Simulation summary

| crystal | symmetry | theory | remark | formation energy [eV per atom] |
|---|---|---|---|---|
| Ti-In-Ga compound Ti3InGa2 | P4/mmm, no. 123 | HSE06 | doubtful: it includes the strain energy of another functional's geometry | -0.43 |